Computed values

Compound & Symmetry & Case & Functional & Result \\
\hline
monoclinic Au-Al-Bi compound AuAl2Bi2 & C2/c & +1% uniaxial strain along [001], other dimensions held & DFT-PBE & electronic DOS in a window of about ±0.2 eV centered on the Fermi energy 0.361 states/eV per atom \\
monoclinic Pt4SiGe3 & Pm & +3% biaxial strain in the (100) plane & optB88-vdW & electronic DOS in a window of about ±0.2 eV centered on the Fermi energy 0.376 states/eV per atom; elastic strain energy 14.95 meV atom⁻¹; mean biaxial stress (tension positive) 4.311 GPa \\